Simulation summary

PBEsol ΔSCF on HSE06 geometries gives an N atom (bonded to 3 Si at 1.75 to 1.90 Å; 3.2 Å from the defect's centre; 3.1 Å into the amorphous Si3N4 from the interface) at an O vacancy (charge 0; 0.3 Å into the amorphous Si3N4 from the interface) in a stack of SiO2 film on Si3N4 (remark: atoms' shifts narrowly missed their lab check; one small model of the interface) a N 1s BE shift (reference: mean peak position inside the amorphous Si3N4, defect absent) of 0.37 eV, an initial-state (IS) core-level shift ΔE_IS of N 1s, with the mean binding energy inside the defect-free amorphous Si3N4 taken as zero of 0.66 eV and a final-state relaxation component of the nitrogen 1s photoemission shift from the average line inside the amorphous Si3N4 before the defect is introduced of -0.29 eV.
HSE06 ΔSCF on r²SCAN+rVV10 geometries predicts that an N atom (in C16H40N4Ta, which has no bond to the surface; bonded to C and Ta) of reacted Ta(NtBu)(NEt2)3 (turned into C16H40N4Ta (with H from the slab, with no bond to the surface)) on (0001) surface of β-Si3N4 with OH and NH coverages of 6.0 and 6.0 nm⁻² (coverage = 0.67/nm2) (remark: not checked against measurements; the surface is metastable, as it has a lower form; other products may be lower) has a core-level N 1s binding-energy shift (relative to N bonded to C and Ta in gaseous Ta(NtBu)(NEt2)3) of 1.32 eV.
PBEsol ΔSCF on r²SCAN+rVV10 geometries gives an N atom (in C2CoNO3; bonded to O and Co) of the adsorbed product of the step Co(CO)3(NO) → Co(CO)2(NO)* + CO on α-cristobalite SiO2(101) with 4.9 Q³ silanols/nm² (coverage = 0.61/nm2) (remark: not checked against measurements; the product may have lower forms) a N 1s core-electron binding energy shift (ΔCEBE) relative to the N with bonded neighbours O and Co in Co(CO)3(NO) vapour of -1.35 eV.
r²SCAN ΔSCF on HSE06 geometries predicts that an N atom (bonded to 1 H at 1.02 Å and 2 Si at 1.75 Å; 4.6 Å from the defect's centre; 4.6 Å into the amorphous Si2N2O from the other interface) at an O vacancy (charge 0; 2.8 Å into the amorphous Si2N2O from the interface) in a stack of Si2N2O-on-silicon system with (001) substrate orientation (remark: atoms' shifts narrowly missed their lab check; one small model of the interface) has a N 1s BE shift (reference: mean peak position inside the amorphous Si2N2O, defect absent) of 0.61 eV.
RPBE ΔSCF on r²SCAN+rVV10 geometries gives an N atom (bonded to 2 C and Zr) of intact adsorbed ZrCp(NMe2)3 on bare W(110) (coverage 0.88 per nm²) (remark: not checked against measurements; partly dissociated, with a bond stretched by over 18%; the hole is probably overscreened in this small cell; a charge-transfer final state, so the main line may lie higher) a core-level N 1s binding-energy shift (relative to N bonded to 2 C and Zr in gaseous ZrCp(NMe2)3, a mean over 3 such atoms, after adding the adsorbate-free surface's work function) of -0.06 eV.
PBEsol ΔSCF on r²SCAN+rVV10 geometries gives an N atom (in C3H8N; bonded to 2 C, and to Si of the surface) of the adsorbed product of the step Hf(NEtMe)4 → Hf(NEtMe)3* + NEtMe* on bare Si(100) slab with p(2×2) dimer buckling (coverage = 0.85/nm2) (remark: not checked against measurements; the product may have lower forms) a N 1s BE shift with respect to N attached to 2 C and one Hf in gas-phase tetrakis(ethylmethylamino)hafnium of 0.18 eV.
PBEsol ΔSCF on r²SCAN geometries predicts that a defect pair of P substituting for N and a Ga vacancy defect in GaN (charge -3, atom: N with 3 Ga at 1.84 to 1.85 Å, 2.2 Å from the defect) (remark: such values missed their lab check) has a N 1s binding energy shift with respect to the pristine bulk of -2.47 eV.
PBEsol ΔSCF on r²SCAN geometries predicts that a defect pair of a B-on-N antisite defect and Si substituting for B in h-BN (at the measured lattice, charge +1, atom: N with 2 B at 1.45 to 1.46 Å and 1 Si at 1.70 Å, 1.6 Å from the defect) (remark: such values missed their lab check) has a N 1s binding energy shift with respect to the pristine bulk of 0.59 eV.
PBEsol ΔSCF on r²SCAN geometries gives Re substituting for Al in AlN (charge +4, atom: N with 1 Re at 1.83 Å and 3 Al at 2.07 to 2.08 Å, 1.8 Å from the defect) (remark: such values missed their lab check; less sure, as charge may have moved towards the hole) a N 1s binding energy shift with respect to the pristine bulk of 3.74 eV.
HSE06 ΔSCF on r²SCAN+rVV10 geometries predicts that an N atom (in C3H8HfN; bonded to 2 C and Hf) of the adsorbed product of the step O-H* + (O)2Hf(NEtMe)2* → (O)3Hf(NEtMe)* + HNEtMe (earlier: Hf(NEtMe)4 binds at O-H and loses NEtMe as HNEtMe, then the grafted group loses NEtMe as HNEtMe to another O-H) on hydroxylated monoclinic HfO2(-111) surface (2.3 terminal OH/nm², 2.3 bridging OH/nm²) (coverage = 0.76/nm2) (remark: not checked against measurements; the product may have lower forms) has a N 1s BE shift with respect to N attached to 2 C and one Hf in gas-phase tetrakis(ethylmethylamino)hafnium of 0.10 eV.
PBEsol ΔSCF on r²SCAN+rVV10 geometries predicts that an N atom (in C5H4N; bonded to 2 C, and to Pt of the surface) of reacted pyridine (split into C5H4N (on O and Pt) and H (on Pt)) on (2×2)-O_fcc/Pt(111) at θ_O = 0.25 (coverage = 0.94/nm2) (remark: not checked against measurements; other products may be lower) has a core-level N 1s binding-energy shift (relative to N bonded to 2 C in gaseous pyridine, after adding the adsorbate-free surface's work function) of 0.00 eV.
r²SCAN ΔSCF on r²SCAN+rVV10 geometries predicts that an N atom (in C7H12HfNO; bonded to 2 C and Hf; accepting an H bond from O) of the adsorbed product of the step O-Hf(C5H5)(NMe2)2* + H2O → O-Hf(C5H5)(NMe2)(OH)* + HNMe2 (earlier: HfCp(NMe2)3 binds at O-H and loses NMe2 as HNMe2) on hydroxylated monoclinic ZrO2(001) surface (7.5 bridging OH/nm²) (coverage = 0.93/nm2) (remark: not checked against measurements; the product may have lower forms) has a nitrogen 1s core-electron binding-energy shift relative to N bonded to 2 C and Hf in gaseous HfCp(NMe2)3, averaged over 3 such atoms of -0.55 eV, an initial-state contribution to the N 1s core-level binding-energy shift relative to N bonded to 2 C and Hf in gaseous HfCp(NMe2)3, averaged over 3 such atoms of 0.37 eV and a relaxation contribution to the N 1s BE shift relative to N bonded to 2 C and Hf in the free HfCp(NMe2)3 molecule, a mean over 3 such atoms of -0.92 eV.
r²SCAN ΔSCF on HSE06 geometries gives an N atom (bonded to 2 Al at 1.90 to 1.96 Å and 2 Ga at 1.92 to 1.95 Å; 2.3 Å from the defect's centre; 5.9 Å into the Al0.25Ga0.75N from the interface at the N face (000-1) of Al0.25Ga0.75N) at interstitial H (charge -1; 4.6 Å into the Al0.25Ga0.75N from the interface at the N face (000-1) of Al0.25Ga0.75N) in a stack of Si3N4 on polar-face Al0.25Ga0.75N (remark: atoms' shifts narrowly missed their lab check; one small model of the interface) an E_B(N 1s, with defect) − E_B(N 1s, same atom without defect) of -0.55 eV.
HSE06 ΔSCF gives an N atom (bonded to 1 H at 1.01 Å and 3 Ga at 1.93 to 1.95 Å; bonded to the added H; 0.9 Å into the GaN from the interface at the N face (000-1) of GaN) at interstitial H (charge +1; 0.1 Å into the amorphous SiO2 from the interface at the N face (000-1) of GaN) in a stack of SiO2 on polar-face GaN (remark: atoms' shifts narrowly missed their lab check; one small model of the interface) a ΔBE(N 1s) vs. the interior average of defect-free GaN of 1.14 eV.
RPBE ΔSCF on r²SCAN+rVV10 geometries gives an N atom (bonded to 2 C and Zr) of intact adsorbed Zr(NEtMe)4 on adsorbate-free Ru(0001) (coverage = 0.63/nm2) (remark: not checked against measurements; the hole is probably overscreened in this small cell; a charge-transfer final state, so the main line may lie higher) a core-level N 1s binding-energy shift (relative to N bonded to 2 C and Zr in gaseous Zr(NEtMe)4, after adding the adsorbate-free surface's work function) of 0.03 eV.
PBEsol ΔSCF on r²SCAN+rVV10 geometries predicts that an N atom (bonded to C and W, and to Ta of the surface) of intact adsorbed W(NtBu)2(NMe2)2 on distorted cubic TaN(100) without adsorbates (coverage = 0.65/nm2) (remark: not checked against measurements; the thin slab distorts; the surface is metastable, as it has a lower form; the slab is probably too thin, so it may be 0.4 eV off; at best metastable, as a reacted form is lower; a bond of the surface opens) has a core-level N 1s binding-energy shift (relative to N bonded to C and W in gaseous W(NtBu)2(NMe2)2, after adding the adsorbate-free surface's work function) of -0.95 eV.
PBEsol ΔSCF on HSE06 geometries gives an N atom (bonded to 3 Al at 1.81 to 1.82 Å; 0.0 Å from the defect's centre; 1.3 Å into the Al0.25Ga0.75N from the interface at the N face (000-1) of Al0.25Ga0.75N) at an N dangling bond (backed by three Al) (charge -1; 1.3 Å into the Al0.25Ga0.75N from the interface at the N face (000-1) of Al0.25Ga0.75N) in a stack of Al2O3/Al0.25Ga0.75N(0001) interface (remark: atoms' shifts narrowly missed their lab check; one small model of the interface; the glass has partly ordered) an E_B(N 1s, with defect) − E_B(N 1s, same atom without defect) of -2.65 eV, a ΔE_B^initial(N 1s) vs. the same atom without the defect of -2.11 eV and a final-state relaxation contribution to the N 1s BE shift vs. the same atom with no defect of -0.54 eV.
HSE06 ΔSCF on r²SCAN geometries predicts that a defect pair of F substituting for O and N substituting for O in C-type Sc2O3 (charge 0, atom: N with 4 Sc at 2.03 to 2.10 Å, part of the defect) (remark: such values missed their lab check) has a N 1s core-level binding energy shift relative to substitutional N on the O site in charge state -1 of 0.38 eV.
PBEsol ΔSCF on HSE06 geometries gives an N atom (bonded to 1 H at 1.02 Å and 3 Si at 1.87 to 1.94 Å; bonded to the added H; 1.0 Å into the 4H-SiC from the interface at the C face (000-1) of 4H-SiC) at interstitial H (charge +1; at the interface at the C face (000-1) of 4H-SiC) in a stack of nitrided SiO2 on the (0001) and (000-1) faces of 4H-SiC (remark: atoms' shifts narrowly missed their lab check; one small model of the interface) an E_B(N 1s, with defect) − E_B(N 1s, same atom without defect) of 2.36 eV, a ΔE_B^initial(N 1s) vs. the same atom without the defect of 2.20 eV and a final-state relaxation contribution to the N 1s BE shift vs. the same atom with no defect of 0.16 eV.
r²SCAN ΔSCF on r²SCAN+rVV10 geometries gives an N atom (in C4H12N2Sb; bonded to 2 C and Sb; accepting an H bond from O; one of 2 alike) of the adsorbed product of the step O-H* + Sb(NMe2)3 → O-Sb(NMe2)2* + HNMe2 on hydroxyl-covered (0001) face of alpha-Al2O3 bearing 15.3 bridged OH groups per square nanometre (coverage = 0.73/nm2) (remark: not checked against measurements; the product may have lower forms; less sure, as electrons probably drifted into a level that the hole pulls down) a core-level N 1s binding-energy shift (relative to N bonded to 2 C and Sb in gaseous Sb(NMe2)3) of -0.76 eV and a final-state (screening) part of the N 1s shift (relative to N bonded to 2 C and Sb in gaseous Sb(NMe2)3) of -0.72 eV.
RPBE ΔSCF on r²SCAN+rVV10 geometries gives an N atom (bonded to H and 2 C, and to Cu of the surface) of intact adsorbed HNEtMe on bare Cu(111) (coverage 1.14 per nm²) (remark: not checked against measurements) a core-level N 1s binding-energy shift (relative to N bonded to H and 2 C in gaseous HNEtMe, after adding the adsorbate-free surface's work function) of -0.31 eV.
HSE06 ΔSCF on r²SCAN+rVV10 geometries gives an N atom (in C6H18N3Ti; bonded to 2 C and Ti, and to In of the surface) of the adsorbed product of the step Ti(NMe2)4 → Ti(NMe2)3* + NMe2* on bare InP(110) (coverage 0.68 per nm²) (remark: not checked against measurements; the product may have lower forms) a shift in nitrogen 1s binding energy from that of nitrogen bonded to 2 C and Ti in gaseous tetrakis(dimethylamino)titanium of 0.62 eV.
r²SCAN ΔSCF on HSE06 geometries gives an N atom (bonded to 3 Ga at 1.94 to 1.95 Å and 1 Ge at 2.02 Å; bonded to the added Ge; 1.6 Å into the GaN from the interface at the Ga face (0001) of GaN) at a Ga dangling bond (backed by three N) with Ge in place of the Ga (charge 0; 0.6 Å into the GaN from the interface at the Ga face (0001) of GaN) in a stack of Al2SiO5/GaN(0001) interface (remark: atoms' shifts narrowly missed their lab check; one small model of the interface) a ΔBE(N 1s) vs. the interior average of defect-free GaN of -0.09 eV.
PBEsol ΔSCF on HSE06 geometries gives an N atom (bonded to 4 Si at 1.82 to 2.02 Å; 4.6 Å from the defect's centre; 5.5 Å into the amorphous Si3N4 from the interface at the N face (000-1) of GaN) at an N vacancy (charge +3; 5.1 Å into the amorphous Si3N4 from the interface at the Ga face (0001) of GaN) in a stack of Si3N4 on polar-face GaN (remark: atoms' shifts narrowly missed their lab check; one small model of the interface; includes a wider rearrangement of the stack; a lower structure may be missing; includes this model's interface dipole) a ΔBE(N 1s) vs. the interior average of defect-free GaN of 1.90 eV, an initial-state N 1s CLS vs. the mean line of the defect-free GaN interior of 1.52 eV and a total N 1s BE shift minus its initial-state part (ref. mean line inside defect-free GaN) of 0.38 eV.